Calculated properties

Task: estimate the DFT-r2SCAN result for MgAu2Ga3 [Immm].
Answer: spectral extent of optical hyperbolicity 0.00 eV and interband ε2 averaged over 800–2500 nm 58

Task: estimate the DFT-r2SCAN result for La6Ag2Au [P-3m1, trigonal].
Answer: spectral extent of optical hyperbolicity 0.00 eV and interband ε2 averaged over 800–2500 nm 44

Task: estimate the DFT-r2SCAN result for SrCa2Mg2Ga2 [R-3m].
Answer: spectral extent of optical hyperbolicity 0.00 eV and interband ε2 averaged over 800–2500 nm 21

Q: What does DFT-r2SCAN give for YScCTe [P6_3mc, hexagonal]?
A: The spectral extent of optical hyperbolicity is 0.00 eV and the interband ε2 averaged over 800–2500 nm is 5.4.

Task: estimate the DFT-r2SCAN result for CaPt2Zn3 [Cmcm, orthorhombic].
Answer: spectral extent of optical hyperbolicity 0.00 eV and interband ε2 averaged over 800–2500 nm 39

Task: estimate the DFT-r2SCAN result for Sr2Au4InGe3 [P-4m2].
Answer: spectral extent of optical hyperbolicity 0.00 eV and interband ε2 averaged over 800–2500 nm 30

Q: What does DFT-r2SCAN give for Ta3NbW [C2/m, monoclinic]?
A: The spectral extent of optical hyperbolicity is 0.00 eV and the interband ε2 averaged over 800–2500 nm is 23.

Task: estimate the DFT-r2SCAN result for Mg4Pd2In [P63/mmc].
Answer: spectral extent of optical hyperbolicity 0.00 eV and interband ε2 averaged over 800–2500 nm 40

Task: estimate the DFT-r2SCAN result for LaAg2Ga2 [P4/nmm, tetragonal].
Answer: spectral extent of optical hyperbolicity 0.00 eV and interband ε2 averaged over 800–2500 nm 32

Q: What does DFT-r2SCAN give for CrFe2Rh [Pmm2, orthorhombic]?
A: The spectral extent of optical hyperbolicity is 0.00 eV and the interband ε2 averaged over 800–2500 nm is 49.

Task: estimate the DFT-r2SCAN result for Au3Zn2In2 [C2/m].
Answer: spectral extent of optical hyperbolicity 0.00 eV and interband ε2 averaged over 800–2500 nm 44

Task: estimate the DFT-r2SCAN result for Y3Pd2Zn9 [Immm, orthorhombic].
Answer: spectral extent of optical hyperbolicity 0.00 eV and interband ε2 averaged over 800–2500 nm 51

Q: What does DFT-r2SCAN give for ZrTi3C2Sb2 [P3m1, trigonal]?
A: The spectral extent of optical hyperbolicity is 0.00 eV and the interband ε2 averaged over 800–2500 nm is 33.

Task: estimate the DFT-r2SCAN result for Ca2RhZn3 [R-3m, rhombohedral].
Answer: spectral extent of optical hyperbolicity 0.00 eV and interband ε2 averaged over 800–2500 nm 37

Q: What does DFT-r2SCAN give for PdGa6Al [C2/m, monoclinic]?
A: The spectral extent of optical hyperbolicity is 0.00 eV and the interband ε2 averaged over 800–2500 nm is 57.

Task: estimate the DFT-r2SCAN result for Y3HfIr4 [P4/mmm, tetragonal].
Answer: spectral extent of optical hyperbolicity 0.00 eV and interband ε2 averaged over 800–2500 nm 45

Q: What does DFT-r2SCAN give for Ba2Au3Al4Ge [P-4m2, tetragonal]?
A: The spectral extent of optical hyperbolicity is 0.00 eV and the interband ε2 averaged over 800–2500 nm is 41.

Task: estimate the DFT-r2SCAN result for ZrNb [Pmmn].
Answer: spectral extent of optical hyperbolicity 0.00 eV and interband ε2 averaged over 800–2500 nm 61

Task: estimate the DFT-r2SCAN result for Ni12GeSb3 [P4/mmm, tetragonal].
Answer: spectral extent of optical hyperbolicity 0.00 eV and interband ε2 averaged over 800–2500 nm 39

Task: estimate the DFT-r2SCAN result for YNi2Sn [Pmma].
Answer: spectral extent of optical hyperbolicity 0.00 eV and interband ε2 averaged over 800–2500 nm 46

Task: estimate the DFT-r2SCAN result for KNi2In9 [P6/mmm, hexagonal].
Answer: spectral extent of optical hyperbolicity 0.00 eV and interband ε2 averaged over 800–2500 nm 51

Task: estimate the DFT-r2SCAN result for Sr2Pd4Sn3Si [P-4m2, tetragonal].
Answer: spectral extent of optical hyperbolicity 0.00 eV and interband ε2 averaged over 800–2500 nm 39

Q: What does DFT-r2SCAN give for SrPtIn4 [Cmcm, orthorhombic]?
A: The spectral extent of optical hyperbolicity is 0.00 eV and the interband ε2 averaged over 800–2500 nm is 43.

Q: What does DFT-r2SCAN give for LaPdCuGa2 [P4/nmm, tetragonal]?
A: The spectral extent of optical hyperbolicity is 0.00 eV and the interband ε2 averaged over 800–2500 nm is 36.